Calculated properties

Sc3ReAu2 in P-3m1, no. 164 / r2SCAN / heat of formation -0.55 eV/atom
Li2CdGeSe4 in I-42m, no. 121 / r2SCAN / heat of formation -0.89 eV/atom